{"compound": "orthorhombic Hg2SSe", "space_group": "Pmc21", "method": "DFT (PBEsol)", "density [g cm⁻³]": 7.807, "average nearest-neighbor distance ⟨d_NN⟩ [Å]": 2.580}
{"compound": "trigonal Si3C2Ge", "space_group": "P3m1", "system": "external pressure of 8 GPa", "method": "DFT (PBEsol)", "volume per atom [Å³ per atom]": 12.3}
{"compound": "rhombohedral Mg2SeTe", "space_group": "R3m", "method": "SCAN", "formation energy [eV atom⁻¹]": -1.19}
{"compound": "Cd4SSe2Te", "space_group": "Pmm2", "method": "PET-OMAD-S+D3(BJ) (machine-learned potential)", "Hill-averaged shear modulus G_H [GPa]": 13.65, "VRH Young's modulus [GPa]": 37.83}
{"compound": "PtSe2", "system": "freestanding sheet", "method": "DFT (PBE)", "IP [eV]": 5.74}
{"compound": "rhombohedral PbSn3S4", "space_group": "R-3m", "system": "external pressure of 6 GPa", "method": "DFT (PBE)", "volume change [%]": -8.838}
{"compound": "ZnMg3", "space_group": "P63/mmc", "method": "DFT (r2SCAN)", "density [g cm⁻³]": 2.946, "average nearest-neighbor distance ⟨d_NN⟩ [Å]": 2.947, "a-axis length [Å]": 6.135, "c-axis length [Å]": 4.782, "mean Mg-site bond distance (CN = 12) [Å]": 3.027, "experimental value": "ZnMg3 (amorphous): density = 2.65 g/cm³ (metallic glass)"}
{"compound": "monoclinic CuIn4AuSn4", "space_group": "C2", "method": "DFT (PBEsol)", "DOS near E_F (about ±0.2 eV) [states/eV per atom]": 0.404}
{"compound": "trigonal AuIn2Sb2", "space_group": "P-3m1", "method": "DFT (PBE)", "remark": "doubtful", "DOS near E_F (about ±0.2 eV) [states/eV per atom]": 0.501}
{"compound": "smithsonite (ZnCO3)", "space_group": "R-3c", "system": "external pressure of 20 GPa", "method": "optB88-vdW", "electron effective mass m* [m₀]": 0.79}
{"compound": "trigonal Se", "system": "+4.5% shear deformation between [1-100] and [0001]", "method": "DFT (LDA)", "frequency of the lowest Γ-point optical mode (negative values denote imaginary frequencies) [cm^-1]": 127.6}
{"compound": "trigonal Sr2H3I", "space_group": "P-3m1", "method": "HSE06@PBE", "calculated E_g (direct) [eV]": 3.583}
{"compound": "trigonal Hg4SSeTe2", "space_group": "P3m1", "method": "PET-OMAD-S (machine-learned potential)", "Hill-averaged shear modulus G_H [GPa]": 11.98, "VRH Young's modulus [GPa]": 33.01, "elastic stiffness c11 [GPa]": 60.60, "elastic stiffness c12 [GPa]": 40.09, "elastic stiffness c13 [GPa]": 31.52, "elastic stiffness c33 [GPa]": 78.33}
{"compound": "AgAlO2", "space_group": "Pna21", "method": "DFT (PBEsol)", "remark": "doubtful", "static k value": 9.7}
{"compound": "monoclinic SrRuO3", "space_group": "C2/m", "system": "under biaxial strain of -2% in the (100) plane", "method": "MACE-MPA-0 (machine-learned potential)", "ΔE vs. the undeformed cell [meV per atom]": 2.441, "average in-plane stress (tensile positive) [GPa]": -1.688}
{"compound": "orthorhombic HgInGaTe4", "space_group": "Aem2", "method": "optB88-vdW", "volume per atom [Å³ per atom]": 34.8}